Computed values

vdW-DF-cx run on ZrNb2Si2 (zirconium niobium silicide) (P4/mbm) (remark: doubtful: it includes the strain energy of another functional's geometry) finished: E_form = -0.77 eV atom⁻¹
SevenNet-0+D3(BJ) (machine-learned potential) run on Cd2HgBe2Te5 (cadmium mercury beryllium telluride) (R3m) finished: bulk elastic modulus = 46 GPa